Computed values

[LAK on r2SCAN geometries] amorphous InGaZnO4 of low density (4.75 g/cm³), O atom (bonded to 1 In, 1 Ga and 1 Zn at 1.82 to 2.20 Å), defect-free, quenched sample 6 (remark: such values missed their lab check; a learned potential made the glass): oxygen-17 quadrupolar coupling C_Q = 5.34 MHz